Formula  Symmetry  Functional  Remark  ΔE_f [eV atom⁻¹]  experimental value
Mo3Sn  P63/mmc  LAK  doubtful: it includes the strain energy of another functional's geometry  0.25  -
FeCoNi2  Cmmm  GGA-PBE  -  -0.04  -
hexagonal TaTe4W  P-6m2, #187  DFT-LDA  -  -0.14  -
orthorhombic BiSZn  Pnma, #62  PET-OMat-S (machine-learned potential)  -  -0.23  -
C11b AlCr2  -  LAK  doubtful: it includes the strain energy of another functional's geometry  0.23  formation enthalpy -32.7 kJ/mol (C11)
orthorhombic Ge7Si  Pmm2, #25  GGA-PBE  -  0.02  -
trigonal Cd6S5Se  P3m1, #156  PET-MAD-S 1.6 (machine-learned potential)  -  -0.81  -
rhombohedral Al2O3 (aluminum oxide)  R3m, #160  GGA-PBE  -  -2.93  Al2O3 (phase not stated): formation enthalpy -1669.8 kJ/mol (298 K)
orthorhombic Co4Ge4HfTa  Cmmm, #65  GGA-PBE  -  -0.23  -
rhombohedral AsBPTl  R3m, #160  PET-OMAD-S (machine-learned potential)  -  0.34  -
rhombohedral GeSb2Si  R3m, #160  DFT-LDA  -  0.29  -
rhombohedral Hf3N8Si3  R-3m, #166  GGA-PBEsol  doubtful: it includes the strain energy of another functional's geometry  -1.18  -
orthorhombic B3CoMn  Cmcm, #63  GGA-PBE  -  -0.33  -
trigonal Cd3HgS3Se  P3m1, #156  GGA-PBE  -  -0.52  -
trigonal AuCu2Sn3  P-3m1, #164  GGA-PBE  -  0.00  -
hexagonal MoReS2Te2  P-6m2, #187  MS2  doubtful: it includes the strain energy of another functional's geometry  -0.31  -